First-principles data

PBE gives ZrSiO₄ (P2/c) a lowest optical phonon at the zone centre (negative if imaginary) of -103.2 cm⁻¹.

PET-OMAD-S (machine-learned potential) predicts that Pb₃C₂Ge (P3m1) has a lowest optical phonon at the zone centre (negative if imaginary) of 30.60 cm⁻¹.